First-principles data

Q: What does r2SCAN on HSE06 geometries give for platinum at the magnesium position in cubic MgO (Fm-3m) (charge 0, spin 1, about Oh symmetry, nucleus: Mg with 6 O at 2.02 to 2.11 Å, 4.25 Å from the atom with the most spin, mean of 6 alike) (remark: the isotropic part lacks core polarization)?
A: The isotropic hyperfine constant a(²⁵Mg) is -2.39 MHz and the b(²⁵Mg) = (A∥ − a)/2 is -0.27 MHz.

Q: What does r2SCAN on HSE06 geometries give for Mg on B's site next to Mg on B's site in BN (F-43m) (charge 0, spin 1, about C2v symmetry, nucleus: Mg with 4 N at 1.81 to 1.86 Å, part of the defect, 1.86 Å from the atom with the most spin, mean of 2 alike) (remark: probably depends on the cell's size; the isotropic part lacks core polarization)?
A: The isotropic hyperfine constant a(²⁵Mg) is 3.72 MHz and the b(²⁵Mg) = (A∥ − a)/2 is -0.59 MHz.

Task: estimate the hybrid DFT (HSE06) result for magnesium at the silicon position neighboring hafnium at the silicon position in quartz (SiO<sub>2</sub>) (P3<sub>2</sub>21) (charge -1, spin 1/2, about C1 symmetry, nucleus: Mg with 4 O at 1.83 to 2.03 Å, part of the defect, 2.03 Å from the atom with the most spin) (remark: HSE06, which gave the structure, may spread the hole too far; the isotropic part lacks core polarization).
Answer: isotropic hyperfine constant a(²⁵Mg) 3.54 MHz and b(²⁵Mg) = (A∥ − a)/2 -0.27 MHz

Task: estimate the r2SCAN on HSE06 geometries result for Mg on Si's site next to interstitial O in β-Si3N4 (P63/m) (charge -1, spin 1/2, about Cs symmetry, nucleus: Mg with 4 N at 1.91 to 2.22 Å and 1 O at 2.25 Å, part of the defect, 2.25 Å from the atom with the most spin) (remark: the isotropic part lacks core polarization).
Answer: isotropic hyperfine constant a(²⁵Mg) 2.00 MHz and b(²⁵Mg) = (A∥ − a)/2 -0.21 MHz

Task: estimate the PBEsol on HSE06 geometries result for magnesium at the zinc position neighboring silver at the zinc position in wurtzite ZnO (charge 0, spin 1/2, about C1 symmetry, nucleus: Mg with 4 O at 1.92 to 1.96 Å, part of the defect, 3.37 Å from the atom with the most spin) (remark: the isotropic part lacks core polarization).
Answer: isotropic hyperfine constant a(²⁵Mg) 0.35 MHz and b(²⁵Mg) = (A∥ − a)/2 -0.11 MHz

Q: What does r2SCAN on HSE06 geometries give for tantalum at the hafnium position neighboring magnesium at the hafnium position in orthorhombic HfO<sub>2</sub> (Pca2<sub>1</sub>) (charge -2, spin 1/2, about C1 symmetry, nucleus: Mg with 6 O at 2.12 to 2.30 Å, part of the defect, 3.65 Å from the atom with the most spin) (remark: the electron may be partly the host's own; the isotropic part lacks core polarization)?
A: The isotropic hyperfine constant a(²⁵Mg) is -0.23 MHz and the b(²⁵Mg) = (A∥ − a)/2 is -0.08 MHz.